DFT results

When Cr3Si-type Nb3Pt (at 8 GPa) is calculated with WC, the DOS near EF (about ±0.2 eV) is 1.177 states/eV per atom.

We ran DFT (PBE) on Co2Pd [P-3m1, trigonal] (-0.75% uniaxial strain along [0001]) and found that its DOS near EF (about ±0.2 eV) is 0.898 states/eV per atom, its avg. Fermi velocity vF is 3.623 10⁵ m/s, its spin polarisation in the vicinity of the Fermi level is -63.35 %, its highest spin magnetic moment among all atomic sites is 1.801 Bohr magnetons, its strain energy is 0.719 meV/atom and its longitudinal stress in uniaxial tension (+) or compression (−) is -2.233 GPa.